Simulation summary

According to DFT-PBE, Ta2NbMoCo8 (space group P3m1) (+0.8% biaxial strain in the (0001) plane) has a density of states within about 0.4 eV of the Fermi level of 1.495 states/eV per atom, a spin polarisation near the Fermi level of -11.13 %, a largest spin moment on one atom of 1.113 μB, an energy relative to the unstrained cell of 1.342 meV/atom and a mean in-plane stress, positive in tension of 3.008 GPa.
According to DFT-PBEsol, In6As5Sb (space group P3m1, #156) (under biaxial strain of -4.5% in the (11-20) plane) has a volume of 27.7 Å³ per atom.
At the SevenNet-0+D3(BJ) (machine-learned potential) level, WAlGaO6 (space group P-421m, #113) (under biaxial strain of +1% in the (001) plane) shows a volume of 10.4 Å³ per atom.
According to DFT-PBE, LuAuSSe (space group I41md) has a density of states within about 0.2 eV of the Fermi level of 0.214 states/eV per atom.